Calculations on an O atom (bonded to 3 In and 1 Ga; 2.98 Å from the defect) at an O vacancy holding one H (charge +1; as H on metal; the missing O was bonded to 1 In, 1 Ga and 1 Zn; nearest metals In at 1.9 Å, Ga at 2.3 Å, Zn at 2.4 Å, In at 2.8 Å and In at 3.4 Å) in a-InGaZnO4 with HSE06 on r2SCAN geometries (remark: such values missed their lab check; a learned potential made the glass; the sign means little, as η is near 1) yield a C_Q (e²qQ/h) of ¹⁷O of 3.68 MHz.